compound	case	functional	remark	thermodynamic threshold (T = 0 K) [eV]
gas-phase ion-pair dissociation e⁻ + SnCl2I → SnClI⁺ + Cl⁻ + e⁻	-	CCSD(T)//ωB97X-D3(BJ)	not checked against measurements	7.64
the gas-phase dissociative electron attachment e⁻ + Ru(EtCp)Me → Ru(EtCp)⁻ + CH3	-	PBE0-D3(BJ)//ωB97X-D3(BJ)	not checked against measurements; a ground state's spin is unsure	2.42
gas-phase ion-pair dissociation e⁻ + GeF4(NH3) → GeF3(NH3)⁺ + F⁻ + e⁻	-	PBE0-D3(BJ)//ωB97X-D3(BJ)	not checked against measurements	8.93
gas-phase dissociative electron attachment e⁻ + HfCp(NH2)2 → Hf(NH2)2⁻ + Cp	-	r2SCAN-D4//ωB97X-D3(BJ)	not checked against measurements	4.16
reaction SOF3(g) + e⁻ → SF3(g) + O⁻(g)	-	PBE0-D3(BJ)//ωB97X-D3(BJ)	not checked against measurements	2.65
the gas-phase dissociative ionization e⁻ + iPr-fmd → (CH3)2CHNCHN + iPr⁺ + 2 e⁻	parent molecule: the neutral radical of the N,N'-diisopropylformamidinato ligand	PBE0-D3(BJ)//ωB97X-D3(BJ)	not checked against measurements	10.52
Si(NCO)⁻ formation by electron attachment to gas-phase SiCl(NCO) with loss of a neutral chlorine atom	-	r2SCAN-D4//ωB97X-D3(BJ)	not checked against measurements	3.02
the gas-phase dissociative ionization e⁻ + GeH2(thf) → GeH(thf)⁺ + H + 2 e⁻	thf: tetrahydrofuran	CCSD(T)//ωB97X-D3(BJ)	not checked against measurements	8.85
gas-phase dissociative electron attachment e⁻ + GeMe2(OMe)2 → GeMe(OMe)2⁻ + CH3	-	PBE0-D3(BJ)//ωB97X-D3(BJ)	not checked against measurements	1.45
ion-pair production in the gas phase (e + AsH(CF3) → AsH⁺ + CF3⁻ + e)	-	r2SCAN-D4//ωB97X-D3(BJ)	not checked against measurements	10.69
gas-phase dissociative ionization e⁻ + InMe(OEt) → In(OEt) + CH3⁺ + 2 e⁻	-	r2SCAN-D4//ωB97X-D3(BJ)	not checked against measurements	10.79
the gas-phase dissociative ionization e⁻ + Pd(allyl)(NH2) → Pd(NH2) + allyl⁺ + 2 e⁻	-	ωB97M-V//ωB97X-D3(BJ)	not checked against measurements; unsure, as CCSD(T) disagrees	10.52
gas-phase dissociative electron attachment e⁻ + SnCl3(NEtMe) → SnCl2(NEtMe)⁻ + Cl	-	PBE0-D3(BJ)//ωB97X-D3(BJ)	not checked against measurements	0.26
the gas-phase dissociative ionization e⁻ + AsBr2 → AsBr⁺ + Br + 2 e⁻	-	B2GP-PLYP-D3(BJ)//ωB97X-D3(BJ)	not checked against measurements	11.26
gas-phase DI process e⁻ + Sn(O2CH)2 → 2e⁻ + Sn(O2CH)⁺ + O2CH	-	ωB97M-V//ωB97X-D3(BJ)	not checked against measurements	11.18
production of NH2⁻ plus MgCl by dissociative attachment of a free electron to vapor-phase MgCl(NH2)	-	r2SCAN-D4//ωB97X-D3(BJ)	not checked against measurements	2.77